First-principles data

Formula; Symmetry; Case; Theory; Remark; ²⁹Si isotropic hf coupling (Axx + Ayy + Azz)/3 [MHz]; ²⁹Si anisotropic hyperfine parameter b (with A∥ = a + 2b) [MHz]
c-Si; -; defect pair of a substitutional Al impurity and a substitutional Ga impurity, charge -1, spin 1/2, about C3v symmetry, nucleus: Si with 4 Si at 2.35 to 2.36 Å, 6.09 Å from the atom with the most spin, mean of 3 alike; HSE06 hybrid DFT; the isotropic part lacks core polarization; -14.9; -3.35
4H-SiC; P63mc; As on Si's site next to a vacancy of Si, 4H polytype, charge -2, spin 1/2, on the quasi-cubic site of Si and the quasi-cubic site of Si, about C1 symmetry, nucleus: Si with 4 C at 1.83 to 1.90 Å, 1.83 Å from the atom with the most spin; r2SCAN on HSE06 geometries; the isotropic part lacks core polarization; 32.7; 0.74
β-Si3N4; P63/m, No. 176; defect pair of H in an interstitial position and H in an interstitial position, charge -1, spin 1/2, about Cs symmetry, nucleus: Si with 4 N at 1.71 to 1.74 Å, 5.58 Å from the atom with the most spin; r2SCAN on HSE06 geometries; "this charge is never the stable one; the isotropic part lacks core polarization"; -13.0; -0.65